Computed values

At the transition-state theory on rev-vdW-DF2//r2SCAN+rVV10 level, the reaction GeH2* → Ge* + H2(g) (elimination from an adsorbed fragment; the group's H leaves with one of its own H atoms) bridging neighbouring atoms of two dimers in one row (Si and Si) on Si(001) 2×1 surface without co-adsorbates (2.36 nm² cell) (remark: not checked against measurements; a state with two lone dangling bonds may have a lower, spin-polarized form) shows a log10(k/s⁻¹) at 400 °C of 2.3, a log10(k/s⁻¹) at 600 °C of 4.9, a log10(k/s⁻¹) at 800 °C of 6.6 and a log10(k/s⁻¹) at 1000 °C of 7.7.
According to transition-state theory on RPBE//r2SCAN+rVV10, the etch step (*O)2(*S)SiF + HF(g) + H2O(g) → (*O)(*S)SiF2 + *OH + H2O(g) (HF breaking the Si-O back bond, with H2O as the proton's relay; S in place of one of the site's O neighbours) on SiO2(101) (α-cristobalite) with a surface hydroxyl density of 4.9 nm⁻² in the form of single silanols (1.63 nm² cell) (remark: r2SCAN+rVV10 missed its lab check on barriers; the products lie above the transition state) has a log10 k (k in s⁻¹) at 25 °C, starting from the adsorbed state of -14.0, a log10 k (k in s⁻¹) at 250 °C, starting from the adsorbed state of -3.1 and a log10 k (k in s⁻¹) at 600 °C, starting from the adsorbed state of 2.7.